Simulation summary

We ran N12 on rock-salt SrO (space group Fm-3m) (+2.4% shear strain between [001] and [110]) and found that its lowest optical phonon at the zone centre (negative if imaginary) is 199.4 cm⁻¹.

When RhCo5 (space group P4/mmm) (on the lattice of RhCu5) is calculated with HSE06, the lowest optical phonon at the zone centre (negative if imaginary) is 83.93 cm⁻¹.